Simulation summary

Compound	System	Method	Remark	Smallest-magnitude principal component of the indium-115 hyperfine interaction [MHz]	¹¹⁵In A-tensor principal component (middle in magnitude) [MHz]	¹¹⁵In HFC tensor principal value of greatest magnitude [MHz]
cubic In2O3	Bi on the In site (Bi_In), charge +1, spin 1/2, on the In site with 6 O at a mean 2.19 Å, about C2 symmetry, nucleus: In with 6 O at 2.12 to 2.26 Å, 3.42 Å from the atom with the most spin, mean of 2 alike	HSE06 hybrid DFT	the isotropic part lacks core polarization	-13.3	-13.7	-13.9